First-principles data

At the PBEsol level, Cu2Si (space group Fm-3m) shows a volume of 14 Å³ per atom.
At the r²SCAN level, CaAl2Se4 (space group I422) shows a lowest optical phonon at the zone centre (negative if imaginary) of 58.14 cm⁻¹, a mean electronic relative permittivity of 5.342, a long-wavelength refractive index (mean over directions) of 2.311 and a birefringence (extraordinary less ordinary index) of 0.165.